harmonic transition-state theory on rev-vdW-DF2 run on reaction Mo(N(CH3)2)4* → Mo(N(CH3)2)3* + N(CH3)2* on Mo(321) precovered with 10.8 H per nm², 1.67 nm² cell (remark: this method missed its lab check on clean surfaces' barriers; may be too fast, as any rise to the separated fragments isn't counted) finished: log10 of the forward rate constant in s⁻¹ at 200 °C = 11.1, log10 of the forward rate constant in s⁻¹ at 300 °C = 11.3, log10 of the forward rate constant in s⁻¹ at 400 °C = 11.5, log10 of the probability of reaction per impinging gas molecule at 300 °C, provided the layer does not block it = 0.0
HSE06 ΔSCF on r2SCAN+rVV10 geometries run on hydroxylated β-Ga2O3(010), with 5.8 terminal OH and 5.8 bridging OH per nm², O atom (in C2H5O; bonded to C, and to Ga of the surface; accepting an H bond from O) of the adsorbed product of the step OH* + EtOH → OEt* + H2O, coverage 0.73 per nm² (remark: not checked against measurements; the product may have lower forms) finished: O 1s core-level binding-energy shift from O bonded to H and C in ethanol vapor = -2.72 eV
DFT-PBEsol run on Al diffusion in bulk hcp Ru (remark: the same calculation in r2SCAN missed its lab check) finished: activation energy for diffusion (including any defect formation energy) = 5.04 eV
HISS + one-dimensional multiphonon theory with HSE06 coupling run on wurtzite ZnO in P63mc, Ni on Zn's site, net spin 3 μB at charge +1 and 2 μB at charge 0 (remark: such values missed their lab check badly, and real capture can be far faster) finished: hole capture cross-section σ_p at 300 K via direct multiphonon emission, defect charge q = 0 before capture = 3.9e-15 cm²
a mean-field microkinetic model on rev-vdW-DF2 (worse than guessing on published processes) run on Ni thermal ALD on the Ni(111) surface with alternating Ni(dmap)2 and O3 pulses, Ni(dmap)2 first, doses: 10 Pa for 2 s then 100 Pa for 10 s, with 5 s purges, dmap: 1-dimethylamino-2-propoxide (remark: this model missed its lab check; the growth of metal is probably false, as such processes give oxides; may miss an oxide, with no Hubbard U; the model has no sink for the precursor's carbon, so any that stays limits growth; saturation is unsure, as dense layers rebuild the surface; no growth of Ni, with solid NiO favoured; that may be false, as this functional puts deposition too far uphill) finished: net Ni GPC at 100 °C = 0.00 atoms/nm²
optB88-vdW//rev-vdW-DF2 run on reaction 2 [RuF5]2(g) + 16 SiH3Cl(g) → Ru4Si3(s) + 5 SiF4(g) + 8 SiCl2(g) + 24 H2(g) (remark: this method missed its lab check, putting depositions too far uphill) finished: reaction energy from total electronic energies = -31.92 eV
DFT-r2SCAN run on Au in Fm-3m, migration of the F interstitial, at the highest saddle for diffusion in three dimensions, F next to 7 Au finished: ħω of F (softer of two modes perpendicular to the path, fixed host) = 38 meV, ħω of F (stiffer of two modes perpendicular to the path, fixed host) = 38 meV
ωB97M-V/SMD//B3LYP-D4 run on aqueous cleavage of the Si-Si bond of SiH(OSiH3)2-SiH3 (a cluster model of silicon's native oxide) by acid hydrolysis with H3O⁺, 3 further explicit waters, etchant at 1 mol/L, direct path with no adduct (remark: this method missed its lab check; the change with temperature is unreliable; probably too high, as the hydronium must stay beside the bond) finished: Δ‡G at 80 °C (greatest increase from the reactants or any preceding local minimum) = 170.7 kJ/mol, log10 of the Eyring rate constant per bond (s⁻¹) at 80 °C and 1 M etchant = -12.4, Δ‡G at 160 °C (greatest increase from the reactants or any preceding local minimum) = 187.7 kJ/mol, log10 of the Eyring rate constant per bond (s⁻¹) at 160 °C and 1 M etchant = -9.7
r2SCAN on HSE06 geometries run on hexagonal La2O3 in P-3m1, complex of Si substituting for La and a La monovacancy, charge -1, spin 1/2, about C1 symmetry, nucleus: O with 1 O at 2.40 Å and 4 La at 2.48 to 3.04 Å, with the most spin (remark: this charge is never the stable one; in a test radical the isotropic part was over 25% off the all-electron value) finished: ¹⁷O A_iso = -82.2 MHz, uniaxial hyperfine constant b of the oxygen-17 nucleus (A∥ = a + 2b) = -105 MHz
ωB97X-D3(BJ) run on reactant complex of the gas-phase ligand exchange Cu(acac)2 + SiH2I2 → Cu(acac)I + SiH2IOC(CH3)(CHC(CH3)(O)), doublet; acac: acetylacetonate finished: Cu–O separation for the bond that undergoes scission in the reaction = 1.93 Å, Cu-O MBO (bond broken on reaction) = 1.11, Si–I separation for the bond that undergoes scission in the reaction = 2.42 Å, Si-I MBO (bond broken on reaction) = 1.12, distance between the Cu and I atoms that become bonded in the reaction = 3.07 Å, MBO of the Cu–I bond that forms in the reaction = 0.13
r2SCAN+rVV10 run on cluster of 3 Ru atoms on the bare monoclinic WO3(001) surface, lowest form found, unreacted with the surface (remark: this method missed its lab check) finished: per-atom dissociation energy of the supported cluster into isolated adatoms = 0.43 eV, formation energy per metal atom (reference: bulk metal) = 2.64 eV, energy released per atom on forming the adsorbed cluster from free gas-phase atoms (positive if exothermic) = 4.03 eV
RPBE on r2SCAN geometries run on TiAlN2 in I4_1/amd, Cd substituting for Ti, an ordered alloy (remark: not checked against measurements) finished: defect formation energy of dissolved Cd, chemical potentials fixed by bulk Cd and bulk Ti = 5.51 eV
transition-state theory on RPBE with r2SCAN+rVV10's prefactor run on single W atom adsorbed at a close-packed step of Pt(100) (remark: the same calculation in r2SCAN+rVV10 missed its lab check on barriers; the adatom is metastable, as it's lower once it enters or rearranges the surface; the prefactor is assumed, and may be tenfold off) finished: Γ_ex per path for step descent at 25 °C = 1e+11 s⁻¹
G0W0@ωB97X-D3(BJ)//ωB97X-D3(BJ) run on gaseous Cu(nacnac)(SMe2), name: (dimethyl sulfide)(N,N'-dimethyl-2,4-pentanediiminato)copper (remark: not checked against measurements) finished: E_B of occupied level 13 (numbered from the HOMO, degenerate levels grouped) = 12.2 eV, E_B of occupied level 14 (numbered from the HOMO, degenerate levels grouped) = 12.5 eV, E_B of occupied level 15 (numbered from the HOMO, degenerate levels grouped) = 13.3 eV, E_B of occupied level 16 (numbered from the HOMO, degenerate levels grouped) = 13.6 eV, E_B of occupied level 17 (numbered from the HOMO, degenerate levels grouped) = 13.9 eV, E_B of occupied level 18 (numbered from the HOMO, degenerate levels grouped) = 14.1 eV
HISS run on α-Al2O3, interstitial N atom, net spin 2 μB at charge +1 and 1 μB at charge 0 (remark: the same atoms are lower as another defect; such values missed their lab check) finished: vertical emission energy for recombination of a conduction band electron with the defect in charge state +1 = 4.10 eV, E_abs for electron photoemission to the conduction band from q = 0 (vertical) = 8.17 eV, vertical emission energy for recombination of a valence band hole with the defect in charge state 0 = 1.28 eV, vertical hole photoionization energy of the defect in charge state +1 = 5.35 eV
r2SCAN with half a core hole run on amorphous Ga-Zn oxide (Ga:Zn = 1:5), O atom (neighbours Zn at 1.89 Å (which has 4 O), Zn at 1.91 Å (4 O), Zn at 1.92 Å (4 O)), defect-free, quenched sample 6, 1 eV broadening, energy scale calibrated to ZnO's measured peak (remark: such values missed their lab check; a learned potential made the glass) finished: oxygen K-edge XAS onset (0.25 Mb cross-section threshold) = 531.45 eV, O K-edge XAS intensity-weighted average energy (IWAE, 528–548 eV) = 538.68 eV, energy of the 1st of 3 peaks in the oxygen K-edge X-ray absorption spectrum = 535.4 eV, E_peak (O K-edge XAS, 2nd of 3 peaks) = 536.8 eV, O K-edge XAS peak energy E_peak (3rd of 3) = 544.6 eV
rev-vdW-DF2 run on O3 adsorbed on a (211) rhodium surface already carrying 1.7 acetylacetonate groups per square nanometer, 1.78 nm² cell, acac: acetylacetonate (remark: this method missed its lab check on clean surfaces; an adsorbed state may be short-lived; only a state on top of the layer, and a chemisorbed one may have been missed; it may split as it lands) finished: surface binding energy of the adsorbate, E_b (negative if bound) = -0.58 eV
r2SCAN+rVV10 on rescaled r2SCAN geometries run on Ta in Im-3m, B migration by the interstitial mechanism (remark: the same calculation in r2SCAN missed its lab check on diffusivities) finished: activation barrier for 3D migration neglecting zero-point vibrational energy = 1.02 eV, energy barrier to diffusion in 3D with zero-point vibrational energy from r2SCAN = 0.99 eV
HSE06 on r2SCAN geometries run on amorphous InZnO_x (In/Zn = 1/3), O atom (bonded to 4 Zn; 3.25 Å from the defect) at interstitial H (charge -1; as a hydroxyl; nearest metals Zn at 2.4 Å, Zn at 2.7 Å, Zn at 2.7 Å, In at 2.8 Å and In at 2.9 Å) (remark: such values missed their lab check; a learned potential made the glass; it may ionize in a larger cell; metals trap two of the electrons, and in HSE06 such forms are almost never as stable as charge +1; includes a lasting rearrangement of the glass) finished: ¹⁷O quadrupolar coupling constant C_Q = -1.59 MHz
r2SCAN+rVV10 run on biaxially strained GaN(10-10) (+1.5% in plane, otherwise clean), reaction H* + H* → H2(g) (recombinative desorption) at two bonded surface atoms (Ga-H and N-H), 1.35 nm² cell finished: d(H–H) at the TS (bond formed) = 0.94 Å, R(Ga-H) in the transition-state geometry, bond broken = 1.88 Å, R(N-H) in the transition-state geometry, bond broken = 1.56 Å, lower bound on the imaginary frequency of the transition state = 1169 cm-1
r2SCAN ΔSCF run on α-quartz SiO2 in P3_221, complex of Hf substituting for Si and an O monovacancy, charge +2, atom: O with 3 Si at 1.77 to 1.84 Å, 1.8 Å from the defect (remark: such values missed their lab check; an unsure alignment) finished: O 1s core-level binding energy shift from the defect-free crystal = 3.41 eV, initial-state contribution to the O 1s core-level shift relative to the perfect crystal = 3.82 eV
binary-encounter-Bethe (BEB) theory on G0W0 levels//ωB97X-D3(BJ) run on gaseous Si(OH)4, name: tetrahydroxysilane (remark: not checked against measurements) finished: ⟨σ_ion v⟩ for Maxwellian electrons at kT_e = 2 eV = 8.3e-17 m³/s, ⟨σ_ion v⟩ for Maxwellian electrons at kT_e = 3 eV = 1e-15 m³/s, ⟨σ_ion v⟩ for Maxwellian electrons at kT_e = 5 eV = 8.7e-15 m³/s, ⟨σ_ion v⟩ for Maxwellian electrons at kT_e = 10 eV = 5.6e-14 m³/s
HSE06-D3(BJ)//r2SCAN+rVV10 run on F-covered monoclinic ZrO2(-111), 18.0 F atoms/nm², reaction Zr(acac)* + F* + Sn(acac)2(g) → Zr(acac)2* + SnF(acac)(g) at a top Zr atom (originally bonded to 6 F; already out on the surface, 6.4 Å from its lattice site), in a rebuilt form of the surface, 1.33 nm² cell (remark: not checked against measurements; includes a rearrangement of the surface; the last uptake includes an O atom's return to its site; the surface has many rebuilt forms, and lower ones may exist; the surface is metastable, as it has a lower form) finished: reaction energy of the ligand's uptake = -1.08 eV
r2SCAN on HSE06 geometries run on zircon-type ZrSiO4, complex of F substituting for O and F substituting for O, charge +1, spin 1/2, about C2 symmetry, nucleus: O with 1 Si at 1.61 Å and 2 Zr at 2.14 to 2.20 Å, 2.14 Å from the atom with the most spin, mean of 2 alike (remark: this charge is never the stable one; the sign means little, as η is near 1) finished: ¹⁷O nuclear quadrupole coupling e²Qq/h = -2.67 MHz
transition-state theory on r2SCAN+rVV10 run on hydrogenated a-Si containing 10 atomic percent hydrogen (represented by H12Si108), reaction Si-H + HBr → Si-Br + H2 of one molecule with one Si-H bond, at one 1.5 Å bond picked as typical, with the attacked Si bonded to H at 1.50, Si at 2.33, Si at 2.35 and Si at 2.48 Å, and the leaving H to 1 Si (remark: not checked against measurements; a learned potential made the glass; some cells of the glass have a lower form; may be several orders of magnitude too high; no tunnelling or back reaction) finished: decadic logarithm of the rate in s⁻¹, normalised per bond, with the dissolved molecules in equilibrium with 1 bar of gas at 25 °C = -15.4
B3LYP-D4/C-PCM run on the fifth transition state in the aqueous cleavage of the Ta-O bond of TaO(OH)2-OTaO(OH)2 (a cluster model of Ta2O5) by HF2⁻, 3 further explicit waters, etchant at 1 mol/L, a path on which the metal first binds the new group; at this point: Ta-O breaks finished: Ta–O distance to the leaving group = 3.313 Å, magnitude of the imaginary wavenumber = 39 cm-1
PBE0-D3(BJ)/SMD//B3LYP-D4 run on the aqueous cleavage of the Mo-O bond of MoO2(OH)-OMoO2OH (a cluster model of MoO3) by HF with H3O⁺, 3 further explicit waters, etchant at 1 mol/L, its parts already together, an alternative to the lowest path found, a path on which the metal first binds the new group (remark: this method missed its lab check; the metal has fewer neighbors than in many solids, so may react far more easily than its film; the metal may hold too few waters; ωB97M-V's barriers on metals are below measured ones; forms with a further bridge, which can be much lower, were left out) finished: Δ‡G at 25 °C (greatest increase from the reactants or any preceding local minimum) = 43.4 kJ/mol
DFT-HSE06 run on Sb on Si's site near the interface of SiO2 on Si3N4, 1.3 Å into the amorphous SiO2 from interface 2, at a site bonded to 1 N + 3 O (remark: one site in one model; this method missed its lab check) finished: ε_vert(0→-1) − E_VBM(a-Si3N4) = 2.39 eV, ionic relaxation energy in charge state -1 after a vertical transition from charge state 0 = 1.33 eV, ε_vert(-1→0) − E_VBM(a-Si3N4) = 0.06 eV, ionic relaxation energy in charge state 0 after a vertical transition from charge state -1 = 0.99 eV, ΔQ = (Σ m_i ΔR_i²)^½ between charge states 0 and -1 = 3.3 amu^½ Å
r2SCAN+rVV10 run on α-AlF3(01-12) with an added AlF3 monomer, ligand transfer F* + Al(CH3)3 → CH3* + AlF(CH3)2, which hands CH3 to the added Al atom (originally bonded to 5 F; already with 2 CH3 in place of as many F), 1.92 nm² cell (remark: not checked against measurements; other bonds change too) finished: reaction energy to the adsorbed products, referenced to the separated reactants, excluding desorption = -1.14 eV
B2GP-PLYP-D3(BJ)//ωB97X-D3(BJ) run on gas-phase dissociative ionization e⁻ + YPhCl2 → YCl2 + Ph⁺ + 2 e⁻ (remark: not checked against measurements) finished: thermochemical threshold at 0 K = 11.63 eV
DD-RSH-CAM run on ordered Ga0.75Al0.25P in P-43m, Ag substituting for Al, an ordered alloy finished: d_min(Ag–P), q = +1 = 2.48 Å, off-center distance of the Ag dopant, charge state +1 = 0.01 Å, d_min(Ag–P), q = 0 = 2.42 Å, off-center distance of the Ag dopant, charge state 0 = 0.09 Å, d_min(Ag–P), q = -1 = 2.44 Å, off-center distance of the Ag dopant, charge state -1 = 0.02 Å
PBEsol on HSE06 geometries run on InP, Ga substituting for P, charge 0, spin 1, about C3v symmetry, nucleus: In with 3 P at 2.54 to 2.57 Å and 1 Ga at 2.69 Å, 2.69 Å from the atom with the most spin, mean of 3 alike (remark: the ground state is unsure) finished: integrated spin magnetization in the atom's Voronoi volume = 0.154 electrons